Benchmark for DyCo4B4 (P42/nmc)

Lattice constant a: calculated: PBE 5.002 Å | lab: 5.026 Å (298 K)
Lattice constant c: calculated: PBE 6.972 Å | lab: 7.014 Å (298 K)